Computed values

Task: estimate the DFT-PBEsol result for CGeSi6 [Amm2] (-0.75% uniaxial deformation along [001]).
Answer: average volume per atom 17.6 Å3/atom

Q: What does DFT (LDA) give for Re5Sc [C2/m] (remark: doubtful: it includes the strain energy of another functional's geometry)?
A: The ΔEf is 0.07 eV atom⁻¹.

Task: estimate the DFT-PBEsol result for Bi5GaHg2 [Cm].
Answer: average distance from the Ga site to its 8 nearest neighbors 3.202 Å

When Co2B (Al2Cu type, I4/mcm) at ambient pressure is measured, the saturation moment per atom is 0.507 μB (bulk magnetic measurements).
Q: What does DFT-PBEsol give for Co2B (dicobalt boride) [I4/mcm] (2.5 GPa)?
A: The total magnetic moment per atom is 0.59 μ_B/atom.

Q: What does DFT (r2SCAN) give for Al3PtRu2 [P4/mmm] (10 GPa)?
A: The cell parameter a is 2.976 Å, the c is 8.794 Å, the mass per unit volume is 10.19 g cm⁻³, the average nearest-neighbour interatomic distance is 2.532 Å, the minimum distance from Ru to its nearest neighbors is 2.499 Å and the first-shell Ru bond distance (max.) is 2.565 Å.

Task: estimate the PET-OMat-S (machine-learned potential) result for HfNi2PdSi4 [Pm].
Answer: average volume per atom 14.0 Å3/atom

Q: What does DFT (r2SCAN) give for CuLuO3 [Pbcm] (under +0.75% shear between [010] and [001])?
A: The average nearest-neighbour interatomic distance is 1.907 Å, the minimum distance from Lu to its nearest neighbors is 2.250 Å and the first-shell Lu bond distance (max.) is 2.456 Å.

Task: estimate the DFT (r2SCAN) result for Ag6TeO6 (silver orthotellurate) [R-3].
Answer: orientationally averaged effective hole mass (harmonic average) 1.426 m_0

Task: estimate the rev-vdW-DF2 result for W2V2STe7 [P3m1].
Answer: total magnetic moment per atom 0.13 μ_B/atom

Task: estimate the rev-vdW-DF2 result for Ga2Ge2Te5 [P-3m1].
Answer: ΔEf -0.14 eV atom⁻¹

Q: What does r2SCAN+rVV10 give for Sr4In2Zn6Sn3Ge5 [Fmm2] (-0.75% biaxial strain in the (001) plane)?
A: The average volume per atom is 22.5 Å3/atom.

Task: estimate the hybrid DFT (HSE06) result for Ge6HfPd6 [P6/mmm].
Answer: theoretical Eg 0.00 eV

Task: estimate the MACE-MPA-0 (machine-learned potential) result for CaNiSc2 [P4/mmm].
Answer: ΔEf -0.13 eV atom⁻¹

Q: What does DFT (r2SCAN) give for CaMnP2V [I-4m2] (remark: doubtful)?
A: The stiffness matrix element C13 is 35.08 GPa, the stiffness matrix element C33 is 69.65 GPa, the stiffness matrix element C44 is 17.59 GPa, the largest local magnetic moment (spin contribution) is 3.447 μ_B, the orbital magnetic moment of the most magnetic element is 0.017 μ_B and the Poisson's ratio (Hill) is 0.287.

Task: estimate the PET-OMat-S (machine-learned potential) result for Ni2Ru5Sn4 [P3m1].
Answer: lowest optical phonon frequency at Γ (imaginary shown as negative) 41.61 cm-1

Q: What does r2SCAN+D3(BJ) give for Cl2HY [P63/mmc] (-0.5% uniaxial deformation along [1-100])?
A: The average electron effective mass is 1.72 m_0.